First-principles data

Formula; Space group; System; Theory; Result
trigonal ZrTi2Ni3Si3; P3m1, trigonal; -1.5% (0001) biaxial strain; GW (G0W0 from r²SCAN); calculated band gap 1.28 eV
MgInAlSe4; I-4; +1.5% biaxial strain in the (110) plane; DD-RSH-CAM; calculated smallest direct gap 3.275 eV
trigonal Hf2PtS6; P-3m1, trigonal; [11-20] axis strained uniaxially by -1%; HSE06+D3; "lattice constant a 3.577 Å; lattice constant c 17.35 Å; density 6.469 g/cm³; mean distance to the nearest neighbour 2.471 Å; shortest distance from S to its first shell of neighbours 2.377 Å; longest distance from S to its first shell of neighbours 2.527 Å"
monoclinic CaY3Pt4Cd2; C2, monoclinic; -; DFT-r2SCAN; lowest optical phonon at the zone centre (negative if imaginary) 48.99 cm⁻¹